Calculated properties

Crystal & Space group & Case & Functional & Remark & Result \\
\hline
amorphous oxide of Ga and Zn in the atomic ratio 2:1 & - & Ga atom (bonded to 4 O; 2.80 Å from the defect) at interstitial H (charge +1; as a hydroxyl; nearest metals Zn at 2.4 Å, Ga at 2.5 Å, Ga at 2.8 Å, Ga at 2.8 Å and Ga at 2.9 Å) & HSE06 on r2SCAN geometries & such values missed their lab check; a learned potential made the glass; includes a lasting rearrangement of the glass & ⁷¹Ga NMR quadrupolar coupling parameter C_Q 18.2 MHz \\
wurtzite GaN & P63mc & Be on Ga's site next to Mg on Ga's site, net spin 1 μB at charge -1 and 0 μB at charge -2 & r2SCAN meta-GGA & the pair isn't bound at some charges; this method missed its lab check & (-1/-2) charge transition level above the VBM 0.55 eV; (-1/-2) charge transition level below the CBM 1.82 eV \\
cubic cadmium telluride & F4̄3m & in biaxial tension in (110), equal strains in the plane, free along its normal & r2SCAN meta-GGA & - & M_biaxial (small-strain limit) 66 GPa \\
amorphous oxide of In and Ga in the atomic ratio 1:1 & - & Ga atom (bonded to 4 O; to 5 O without the defect; 2.41 Å from the defect) at an O vacancy (charge +2; the missing O was bonded to 3 In and 1 Ga; nearest metals In at 2.3 Å, Ga at 2.4 Å, In at 2.6 Å, In at 2.8 Å and In at 3.8 Å) & LAK on r2SCAN geometries & such values missed their lab check; a learned potential made the glass & ⁷¹Ga NMR quadrupolar coupling parameter C_Q 23.9 MHz \\
2H-molybdenum disulphide & P6₃/mmc & tungsten–carbon complex (WMo–CS), 2H polytype, at the measured lattice, charge 0, Cs symmetry & HSE06 hybrid DFT & - & d(C–W) at the defect 2.015 angstrom \\
aluminum nitride & - & yttrium–silicon complex (YAl–SiAl), charge 0, spin 1/2, about C1 symmetry, nucleus: Al with 4 N at 1.86 to 1.96 Å, 2.97 Å from the atom with the most spin & DD-PBE0 on HSE06 geometries & - & ²⁷Al nuclear quadrupole coupling constant (NQCC) 3.87 MHz; ∫(ρ↑ − ρ↓) dV over the atom's Voronoi cell 0.111 electrons \\
surface step Ru(acac)3* → Ru(CH₃C(O)CHC(CH₂)O)(acac)2* + H* on a slab of Ru(0001) carrying 15.7 preadsorbed Si atoms per nm² & - & 1.59 nm² cell, acac: acetylacetonate & r2SCAN+rVV10//rev-vdW-DF2 & this method puts whole depositions too far uphill; the search may have missed a lower arrangement of the layer & energy of reaction with all species adsorbed separately -3.18 eV \\
fluorinated bixbyite Y₂O₃(111) surface (3.1 bridging F/nm²) & - & C atom (in C3H9Si; bonded to 3 H and Si; C-Si 1.87 Å; one of 2 alike) of reacted SiMe3Cl (split into C3H9Si (on O) and Cl (on Y)), coverage 0.52 per nm² & HSE06 ΔSCF on r2SCAN+rVV10 geometries & not checked against measurements; other products may be lower & C 1s binding energy minus that of C bonded to 3 H and one Si in Si(CH3)3Cl gas -0.73 eV \\
gaseous Ga(tBu)2 & - & name: bis(tert-butyl)gallium & binary-encounter-Bethe (BEB) theory on G0W0 levels//ωB97X-D3(BJ) & not checked against measurements & Maxwellian electron-impact ionization rate coefficient at T_e = 2 eV 1.3e-15 m³/s; Maxwellian electron-impact ionization rate coefficient at T_e = 3 eV 7.6e-15 m³/s; Maxwellian electron-impact ionization rate coefficient at T_e = 5 eV 4.2e-14 m³/s; Maxwellian electron-impact ionization rate coefficient at T_e = 10 eV 2e-13 m³/s \\
β-ZrF4(100) & - & ligand transfer F* + Ga(CH3)3 → CH3* + GaF(CH3)2, which hands CH3 to a top Zr atom (originally bonded to 6 F), 1.54 nm² cell & ωB97M-V//r2SCAN+rVV10 & r2SCAN+rVV10 missed its lab check on barriers; a higher saddle may lie on the way; a lower path may exist & activation energy from the adsorbed state 0.12 eV; energy of the TS referenced to the separated reactants -0.75 eV; reverse activation barrier relative to the adsorbed products 0.23 eV \\
bulk InAs (F-43m) in which 3.12% of the arsenic sites are occupied by tin (impurity density 5.6×10²⁰ cm⁻³) & - & periodic array of neutral dopants, at the undoped r2SCAN+rVV10 lattice, no spin-orbit coupling & TASK on r2SCAN geometries & not checked against measurements & dopant-induced energy shift of the lowest-lying state split from the valence-band edge -0.465 eV; VBM spectral weight (lowest split component) 20 %; energy of the second-lowest VBM-derived level in the doped crystal relative to the undoped VBM 0.220 eV; spectral weight of the second-lowest VBM-derived level 79 % \\
α-beryllia & - & boron–boron complex (BBe–BBe), in its lowest form at each charge & DD-r2SCAN & not checked against measurements & lowest principal value of the elastic dipole tensor for q = -1, E_F = E_VBM (positive = expansive) -0.9 eV; median eigenvalue of P_ij for q = -1 and E_F = E_v (positive = lattice expansion) 11.1 eV; maximum eigenvalue of the elastic dipole tensor P_ij for q = -1 and E_F = E_VBM (positive = expansive) 26.2 eV \\